We ran HSE06 hybrid DFT on a potassium-on-gallium substitution in GaN (charge +1, spin 3/2, about Cs symmetry, nucleus: Ga with 4 N at 1.93 to 1.95 Å, 1.95 Å from the atom with the most spin, mean of 2 alike) (remark: a state with opposed spins is lower; the ground state is unsure) and found that its CQ(⁶⁹Ga) is 17.5 MHz, its EFG asymmetry parameter η is 0.55, its Voronoi spin population of the atom is -0.007 electrons, its local s-channel spin population (PAW-sphere projection) is -0.005 electrons, its l = 1 component of the spin population in the atom's PAW sphere is -0.012 electrons and its d contribution to the site's PAW-sphere spin magnetisation is 0.007 electrons.
When a vacancy on the gallium sublattice complexed with a sulfur-on-oxygen substitution in β-Ga₂O₃ (charge 0, spin 1/2, on the Ga site with 4 O at a mean 1.84 Å and the O site with 3 Ga at a mean 1.87 Å, about C1 symmetry, nucleus: Ga with 6 O at 1.93 to 2.05 Å, 3.08 Å from the atom with the most spin) is calculated with PBEsol on HSE06 geometries (remark: a lower, rearranged state exists), the CQ(⁶⁹Ga) is 13.1 MHz and the Voronoi spin population of the atom is 0.005 electrons.